Simulation summary

Compound, Case, Theory, Remark, Result
β-Si3N4(0001) surface terminated with 6.0 OH nm⁻² and 6.0 NH nm⁻², "reaction O-H* + HfCp2Me2 → O-Hf(C5H5)Me2* + CpH (HfCp2Me2 = bis(cyclopentadienyl)dimethylhafnium), 1.50 nm² cell, gas at 10 Pa", transition-state theory on optB88-vdW//r²SCAN+rVV10, r2SCAN+rVV10 missed its lab check on sticking probabilities; the slab has a lower form; with estimated vibrations, "log10 of the net rate per site in s⁻¹, ignoring competing reactions (150 °C) -11.2; log10 of the net rate per site in s⁻¹, ignoring competing reactions (250 °C) -9.4; log10 of the net rate per site in s⁻¹, ignoring competing reactions (350 °C) -8.2; log10 of the net rate per site in s⁻¹, ignoring competing reactions (450 °C) -7.3"
amorphous SiO2 with 4.1 OH per nm², "reaction [C7H17NO2Si]H* + Hf(NMe2)4 → [C7H17NO2Si]Hf(NMe2)3* + HNMe2 (Hf(NMe2)4 = tetrakis(dimethylamido)hafnium) at a full inhibitor layer of (3-aminopropyl)triethoxysilane (bound by APTES + H* → SiC7H18NO2* + C2H6O; 1.4 per nm²), less one molecule per cell,, 1.45 nm² cell, gas at 10 Pa", transition-state theory on rev-vdW-DF2//r²SCAN+rVV10, not checked against measurements; one patch of a glass that a learned potential made; other bonds change too; the slab has a lower form; with estimated vibrations, "log10 of the net rate per site in s⁻¹, ignoring competing reactions (150 °C) -5.0; log10 of the net rate per site in s⁻¹, ignoring competing reactions (250 °C) -5.1; log10 of the net rate per site in s⁻¹, ignoring competing reactions (350 °C) -5.1"
amorphous Al2O3 with 7.2 OH per 100 Å² of surface, "reaction O-H* + Mo(NtBu)2(NMe2)2 → O-Mo(NtBu)2(NMe2)* + HNMe2 (Mo(NtBu)2(NMe2)2 = bis(tert-butylimido)bis(dimethylamido)molybdenum) at a full inhibitor layer of (dimethylamino)trimethylsilane (bound by SiMe3(NMe2) + H* → SiC3H9* + C2H7N; 2.7 per nm²), 1.11 nm² cell, gas at 10 Pa", transition-state theory on rev-vdW-DF2//r²SCAN+rVV10, not checked against measurements; crowded by its periodic images; one patch of a glass that a learned potential made; the slab has a lower form; with estimated vibrations, "log10 of the net rate per site in s⁻¹, ignoring competing reactions (150 °C) -32.2; log10 of the net rate per site in s⁻¹, ignoring competing reactions (250 °C) -27.2; log10 of the net rate per site in s⁻¹, ignoring competing reactions (350 °C) -23.7"
clean Ru(0001) surface, "reaction Zr(NMe2)4 → C8H23N4Zr* + H* (by C-H scission; Zr(NMe2)4 = tetrakis(dimethylamido)zirconium), 1.01 nm² cell, gas at 10 Pa", transition-state theory on optB88-vdW//r²SCAN+rVV10, r2SCAN+rVV10 missed its lab check on sticking probabilities; crowded by its periodic images, "log10 of the net rate per site in s⁻¹, ignoring competing reactions (150 °C) 4.2; log10 of the net rate per site in s⁻¹, ignoring competing reactions (250 °C) 4.1; log10 of the net rate per site in s⁻¹, ignoring competing reactions (350 °C) 4.1; log10 of the net rate per site in s⁻¹, ignoring competing reactions (450 °C) 4.1"
amorphous HfO2 with 6.7 OH per 100 Å² of surface, "reaction O-H* + MoCl5 → O-MoCl4* + HCl at a full inhibitor layer of acetylacetone (enol) (bound by Hacac + OH* → C5H7O2* + H2O; 3.3 per nm²), less one molecule per cell,, 1.19 nm² cell, gas at 10 Pa", transition-state theory on r²SCAN+rVV10, not checked against measurements; one patch of a glass that a learned potential made; with estimated vibrations, "log10 of the net rate per site in s⁻¹, ignoring competing reactions (250 °C) 1.7; log10 of the net rate per site in s⁻¹, ignoring competing reactions (400 °C) 1.1; log10 of the net rate per site in s⁻¹, ignoring competing reactions (550 °C) 0.8"
clean W(110) surface, "reaction ZrCl4 → ZrCl3* + Cl* at a full inhibitor layer of butanethiol (bound by BuSH → C4H9* + S* + ½ H2; 2.7 per nm²), less one molecule per cell,, 1.48 nm² cell, gas at 10 Pa", transition-state theory on optB88-vdW//r²SCAN+rVV10, "not checked against measurements; no saddle was found; the product can fall back, so it assumes a further step that takes 1 s; the products lie above the transition state; with estimated vibrations", "log10 of the net rate per site in s⁻¹, ignoring competing reactions (150 °C) -1.7; log10 of the net rate per site in s⁻¹, ignoring competing reactions (250 °C) -1.4; log10 of the net rate per site in s⁻¹, ignoring competing reactions (350 °C) -1.2"